near-interface V_N, Si3N4 on the polar faces of GaN, 6.0 Å inside GaN from its N-polar (000-1) interface with Si3N4 (interface 2), bonded to 4 Ga by HSE06 (remark: one site in one model) => net spin moment (charge state +3) 0.00 μB, shortest distance across the vacancy, Ga-Ga (charge state +3) 3.81 Å
low-density non-crystalline InGaZnO4 (mass density 5.24 g/cm³), hydroxyl's O at interstitial H (charge +1) by r2SCAN ΔSCF (remark: a learned potential made the glass; without the cell's charged background, about 0.2 eV higher per unit of positive charge; some sites aren't minima in HSE06; some sites include a lasting rearrangement of the glass) => core-level O 1s binding-energy shift (relative to its element's mean in the defect-free film, mean over 31 sites) 1.60 eV, core-level O 1s binding-energy shift (relative to its element's mean in the defect-free film, lowest of 31 sites) 0.50 eV, core-level O 1s binding-energy shift (relative to its element's mean in the defect-free film, highest of 31 sites) 2.22 eV, core-level O 1s binding-energy shift (relative to its element's mean in the defect-free film, mean over the 5 sites where it's bonded to 1 Ga and 1 Zn) 1.57 eV, core-level O 1s binding-energy shift (relative to its element's mean in the defect-free film, mean over the 4 sites where it's bonded to 2 In) 1.12 eV, core-level O 1s binding-energy shift (relative to its element's mean in the defect-free film, mean over the 6 sites where it's bonded to 2 In and 1 Zn) 1.38 eV
LaPd2Ga3 in P6/mmm, r2SCAN structure by HSE06 + Boltzmann transport with a constant mean free path (remark: the same calculation in r2SCAN missed its lab check) => ordinary weak-field Hall coefficient at 295 K (negative if electron-like) (field along a) 1.53 ×10⁻¹⁰ m³/C, ordinary weak-field Hall coefficient at 295 K (negative if electron-like) (field along c) 1.10 ×10⁻¹⁰ m³/C, ordinary weak-field Hall coefficient at 295 K (negative if electron-like) (averaged over directions) 1.39 ×10⁻¹⁰ m³/C
thermal atomic layer deposition of Ru on Ru(0001) from Ru(tmm)(CO)3 and (CH3)3CNH2, with the metal precursor dosed first, doses: 10 Pa for 2 s then 100 Pa for 10 s, with 5 s purges, tmm: trimethylenemethane by a mean-field microkinetic model on optB88-vdW//rev-vdW-DF2 (worse than guessing on published processes) (remark: this model missed its lab check; the model has no sink for the precursor's carbon, so any that stays limits growth; self-limited growth, with solid C favoured) => net Ru growth per cycle (300 °C) 0.24 atoms/nm²
amorphous SiO2 with 4.1 OH per nm², H2 adsorbed on a full inhibitor layer of ethanol (bound by EtOH + OH* → C2H5O* + H2O; 3.4 per nm²), 1.45 nm² cell, gas at 10 Pa by transition-state theory on rev-vdW-DF2//r2SCAN+rVV10 (remark: r2SCAN+rVV10 missed its lab check on layers' densities and losses; one patch of a glass that a learned potential made; the slab has a lower form) => log10 of the equilibrium fractional coverage by the intact molecule, ignoring reactions (250 °C) -6.8
gaseous CrI2 by PBE0-D3(BJ) => dipole moment 1.61 D, HOMO energy -7.16 eV, calculated HOMO-LUMO gap 2.68 eV, zero-point energy 3.1 kJ/mol, standard entropy at 298 K 343 J/(mol K), harmonic wavenumber of the strongest infrared band 334 cm-1
C2H4 adsorbed on Si-terminated PtSi(011) (axes b < a < c) by RPBE//rev-vdW-DF2 (remark: the same calculation in rev-vdW-DF2 missed its lab check) => adsorption energy (negative if bound) -1.32 eV, formation energy (against CH4(g) and H2(g)) 1.11 eV
perovskite SrTiO3 with 4 Hf for Ti in 8 formula units, one quasi-random cell, stress-free, space group Cc, pseudocubic axes a ≤ b ≤ c by PBEsol (remark: not checked against measurements; the cell is polar, so this may be a frozen ferroelectric's response; omits the quantum motion that keeps real SrTiO3 non-polar; includes local shifts around the defects) => ionic polarization from formal charges 11.9 μC/cm²
amorphous HfO2 with 6.7 OH per 100 Å² of surface, reaction O-H* + Hf(NMe2)4 → O-Hf(NMe2)3* + HNMe2 (Hf(NMe2)4 = tetrakis(dimethylamido)hafnium) at a full inhibitor layer of iodoethane (bound by EtI → C2H5* + I*; 1.7 per nm²), less one molecule per cell,, 1.19 nm² supercell by ωB97M-V//r2SCAN+rVV10 (remark: not checked against measurements; one patch of a glass that a learned potential made; other bonds change too) => transition-state energy (relative to the separated reactants) -1.25 eV, activation barrier (from the adsorbed state) 0.48 eV, shift of the transition-state energy by the inhibitor (inhibited less uninhibited surface, each at its best site) 0.87 eV, reaction energy (from the separated reactants to the adsorbed products) -2.53 eV, reaction energy (from the separated reactants to the separated products) -1.46 eV
perovskite SrTiO3 with 2 Y for Sr and 2 Al for Ti in 8 formula units, one quasi-random cell, stress-free, space group P1, pseudocubic axes a ≤ b ≤ c by r2SCAN+rVV10 (remark: this method missed its lab check; the cell is polar, so this may be a frozen ferroelectric's response; omits the quantum motion that keeps real SrTiO3 non-polar) => soft-mode frequency along a 115 cm-1, soft-mode frequency along b 67 cm-1, soft-mode frequency along c 76 cm-1, soft-mode share of the ionic permittivity along a 0.19, soft-mode share of the ionic permittivity along b 0.20, soft-mode share of the ionic permittivity along c 0.14
diamond cubic elemental silicon in Fd-3m, #227, H interstitial paired with a C interstitial, charge 0, spin 1/2, about C1 symmetry, nucleus: Si with 4 Si at 2.33 to 2.36 Å, 3.69 Å from the atom with the most spin by r2SCAN on HSE06 geometries => net spin on the atom (in its Voronoi cell) 0.029 electrons
gaseous PtMe3⁺, singlet, cation of: trimethylplatinum by ωB97X-D3(BJ) => zero-point energy 3.009 eV